First-principles data

Task: estimate the BLYP result for the Li-Zr-Rh-Pb compound LiZrRhPb (F-43m).
Answer: lowest zone-centre optic mode frequency (negative when imaginary) 129.7 cm-1, average high-frequency dielectric constant 22.28, long-wavelength index of refraction (isotropic average) 4.720 and Δn (n_e − n_o) 0.000

Task: estimate the DFT-PBEsol result for scandium bismuth antimonide (Sc4BiSb3) (Cmmm).
Answer: average volume per atom 24.9 Å3/atom

Q: What does DFT-PBEsol give for TlPN2 (Fd-3m)?
A: The conduction-band effective mass is 0.23 mₑ.

Q: What does DFT-r2SCAN give for K3Zn2F7 (I4/mmm)?
A: The cell length a is 4.050 Å, the lattice parameter c is 21.09 Å, the density ρ is 3.659 g/cm3, the mean nearest-neighbour distance is 2.186 Å, the min. Zn–1NN distance is 2.007 Å and the maximum first-shell bond length around zinc is 2.036 Å.
As measured, it has a = 4.063, c = 21.22 Å (Sr3Ti2O7 type).

Q: What does DFT-PBEsol give for magnesium indium tin arsenide (MgIn2SnAs4) (I-42m) (at p = 1 GPa)?
A: The lowest zone-centre optic mode frequency (negative when imaginary) is 50.10 cm-1.

Q: What does AM05 give for the Ru-Al compound Ru2Al3 (P-3m1)?
A: The average volume per atom is 15.2 Å3/atom.

Task: estimate the DFT-r2SCAN result for InAl4Sb5 (R3m) (remark: without LO-TO splitting).
Answer: maximum zone-center phonon frequency (no LO-TO splitting) 328 cm-1

Task: estimate the HISS result for the Y-Ti-Pd-Cu compound YTiPdCu (F-43m).
Answer: magnetic moment per atom 0.51 Bohr magnetons per atom

Q: What does PET-MAD-S 1.6 (machine-learned potential) give for NaGaPH (P3m1)?
A: The average volume per atom is 17.3 Å3/atom.

Task: estimate the DFT (LDA) result for Al2CO (R-3m).
Answer: hole effective mass (harmonic mean over directions) 0.650 mₑ

Q: What does DFT-HSE06 give for gadolinium iridium silicide (GdIr2Si2) (I4/mmm) (+1% (001) biaxial strain)?
A: The electronic density of states near the Fermi level (within about 0.4 eV) is 0.245 states/eV per atom, the maximum local spin moment is 7.140 μ_B, the E(ε) − E(0) is 4.279 meV/atom and the direction-averaged in-plane stress σ_ip (positive for tension) is 4.089 GPa.

Q: What does MACE-MPA-0 (machine-learned potential) give for hexagonal Fe3Sn (-2.4% (0001) biaxial strain)?
A: The E(ε) − E(0) is 9.733 meV/atom and the direction-averaged in-plane stress σ_ip (positive for tension) is -4.892 GPa.